aq. reaction producing AlBrCl2(H2O) + SbH3 from HBr + AlCl2(SbH2)(H2O), undissociated species, c = 1 mol/L, pure H2O as implicit solvent only by LC-ωPBE-D3(BJ)/SMD//B3LYP-D4 (remark: checked against only a few measurements) → ΔG at 25 °C -104.2 kJ mol⁻¹
additional indium atom in the amorphous La2Si2O7 matrix, EF at midgap by r²SCAN+rVV10 on r²SCAN geometries (remark: not checked against measurements; a learned potential made the glass) → energetically favoured charge state 1 e